DFT results

Q: What does DFT-LDA give for BGaP<sub>2</sub> (space group R3m, rhombohedral)?
A: The electron effective mass is 0.31 m_e.

Task: estimate the DFT (PBEsol) result for O on the C site (next to 4 Hf and 2 Ta) in C<sub>3</sub>HfTa<sub>2</sub> (space group I4/mmm, tetragonal) (1 in 15).
Answer: lattice constant a 3.172 Å, lattice constant c 13.51 Å, mean distance from the doped site to its 6 nearest neighbours 2.324 Å and change in volume per atom 0.183 %

Q: What does vdW-DF2 give for Sn (space group Ia-3) (remark: doubtful)?
A: The density of states within about 0.2 eV of the Fermi level is 0.344 states/eV per atom.

Task: estimate the DFT (PBEsol) result for a neutral vacant Mo site in MoPt (space group P-6m2, hexagonal) (under -1% of biaxial strain in the (0001) plane, 36-atom cell).
Answer: density of states within about 0.4 eV of the Fermi level 0.810 states/eV per atom